Calculated properties

Within DFT (PBEsol), KNaH$_{2}$ (No. 123) (remark: doubtful: the cell and its end members may not have kept one structure) is found to have an energy of mixing from NaH and KH in the Fm-3m structure of 51.61 meV/atom.